Al8Mo3 (space group C2/m, monoclinic), chlorine replacing aluminum, Al on Wyckoff site 4i with its nearest neighbor (Al) at 2.68 Å, monoclinic β = 101° by RPBE (remark: not checked against measurements; may not be converged with the cell's size) -> E_f − E_f,min for Cl sites, Al-rich limit bounded by zero native defect formation energy 2.43 eV, E_f − E_f,min for Cl sites, Mo-rich limit bounded by zero native defect formation energy 0.06 eV, relative formation energy of Cl (most stable site = 0) at chemical potentials midway between the two limits 0.80 eV
Ru2Si (space group Pnma, orthorhombic), chlorine replacing ruthenium, 4c Ru position, closest atom Si at 2.44 Å by PBEsol (remark: not checked against measurements) -> E_f − E_f,min for Cl sites, Ru-rich limit bounded by zero native defect formation energy 1.14 eV, E_f − E_f,min for Cl sites, Si-rich limit bounded by zero native defect formation energy 0.27 eV, relative formation energy of Cl (most stable site = 0) at chemical potentials midway between the two limits 0.27 eV
Nb (space group Im-3m), interstitial Cl by RPBE (remark: not checked against measurements) -> formation energy relative to the most stable Cl site 0.00 eV
zirconium trialuminide (space group I4/mmm, tetragonal), chlorine replacing aluminum, D0_23-ordered, aluminum site at Wyckoff 4c by RPBE (remark: not checked against measurements) -> E_f − E_f,min for Cl sites, Al-rich limit bounded by zero native defect formation energy 2.23 eV, E_f − E_f,min for Cl sites, Zr-rich limit bounded by zero native defect formation energy 0.18 eV, relative formation energy of Cl (most stable site = 0) at chemical potentials midway between the two limits 0.59 eV
niobium trialuminide (space group I4/mmm, tetragonal), chlorine replacing aluminum, Al 4d site, D0_22 structure by RPBE (remark: not checked against measurements) -> E_f − E_f,min for Cl sites, Al-rich limit bounded by zero native defect formation energy 2.83 eV, E_f − E_f,min for Cl sites, Nb-rich limit bounded by zero native defect formation energy 0.00 eV, relative formation energy of Cl (most stable site = 0) at chemical potentials midway between the two limits 0.92 eV
HfAl (space group Cmcm, orthorhombic), substitutional Cl (Cl_Hf) in the off-centre configuration by PBEsol (remark: not checked against measurements) -> E_f − E_f,min for Cl sites, Hf-rich limit bounded by zero native defect formation energy 2.54 eV, E_f − E_f,min for Cl sites, Al-rich limit bounded by zero native defect formation energy 0.22 eV, relative formation energy of Cl (most stable site = 0) at chemical potentials midway between the two limits 1.38 eV
niobium disilicide (space group P6222, hexagonal), chlorine replacing silicon by r2SCAN (remark: not checked against measurements) -> E_f − E_f,min for Cl sites, Nb-rich limit bounded by zero native defect formation energy 0.00 eV, E_f − E_f,min for Cl sites, Si-rich limit bounded by zero native defect formation energy 1.25 eV, relative formation energy of Cl (most stable site = 0) at chemical potentials midway between the two limits 0.00 eV
calcium disilicide (space group R-3m, rhombohedral), chlorine interstitial defect by PBEsol (remark: not checked against measurements; a host atom left its site as it relaxed) -> E_f − E_f,min for Cl sites, Ca-rich limit bounded by zero native defect formation energy 0.85 eV, E_f − E_f,min for Cl sites, Si-rich limit bounded by zero native defect formation energy 0.97 eV, relative formation energy of Cl (most stable site = 0) at chemical potentials midway between the two limits 0.15 eV
Ta2Si (space group I4/mcm), off-center Cl on Ta's site by r2SCAN (remark: not checked against measurements) -> E_f − E_f,min for Cl sites, Ta-rich limit bounded by zero native defect formation energy 3.21 eV, E_f − E_f,min for Cl sites, Si-rich limit bounded by zero native defect formation energy 0.00 eV, relative formation energy of Cl (most stable site = 0) at chemical potentials midway between the two limits 0.03 eV
Al<sub>5</sub>W (space group P6<sub>3</sub>22, No. 182), Cl substituting for Al in an off-center position, Al 6g site by RPBE (remark: not checked against measurements) -> E_f − E_f,min for Cl sites, Al-rich limit bounded by zero native defect formation energy 1.16 eV, E_f − E_f,min for Cl sites, W-rich limit bounded by zero native defect formation energy 0.00 eV, relative formation energy of Cl (most stable site = 0) at chemical potentials midway between the two limits 0.00 eV
yttrium monosilicide (space group Cmcm, orthorhombic), substitutional Cl (Cl_Si) in the off-centre configuration by PBEsol (remark: not checked against measurements) -> E_f − E_f,min for Cl sites, Y-rich limit bounded by zero native defect formation energy 0.00 eV, E_f − E_f,min for Cl sites, Si-rich limit bounded by zero native defect formation energy 1.05 eV, relative formation energy of Cl (most stable site = 0) at chemical potentials midway between the two limits 0.00 eV
Os2Al3 (space group I4/mmm, tetragonal), chlorine interstitial defect by PBEsol (remark: not checked against measurements) -> E_f − E_f,min for Cl sites, Os-rich limit bounded by zero native defect formation energy 2.56 eV, E_f − E_f,min for Cl sites, Al-rich limit bounded by zero native defect formation energy 2.17 eV, relative formation energy of Cl (most stable site = 0) at chemical potentials midway between the two limits 2.02 eV
Ni2Al3 (space group P-3m1, trigonal), chlorine interstitial defect by PBEsol (remark: not checked against measurements; a host atom left its site as it relaxed) -> E_f − E_f,min for Cl sites, Ni-rich limit bounded by zero native defect formation energy 0.08 eV, E_f − E_f,min for Cl sites, Al-rich limit bounded by zero native defect formation energy 1.00 eV, relative formation energy of Cl (most stable site = 0) at chemical potentials midway between the two limits 0.54 eV